Simulation summary

Task: estimate the vdW-DF-cx result for YNi2Pt3 in Cmmm (remark: doubtful: it includes the strain energy of another functional's geometry).
Answer: formation energy per atom -0.59 eV atom⁻¹

Q: What does DFT-PBEsol give for neutral Heᵢ in hexagonal TiNbAlC in #187 (32-atom cell, μi = μi(pure element))?
A: The ΔEf is 2.95 eV.